Computed values

Formula  Space group  System  Functional  Average nearest-neighbor distance [angstrom]  Minimum distance from C to its nearest neighbors [angstrom]  d_max from C to its first coordination shell [angstrom]
rhombohedral Sc5C  R-3m  +4.5% shear deformation between [11-20] and [1-100]  r2SCAN meta-GGA  2.754  2.255  2.303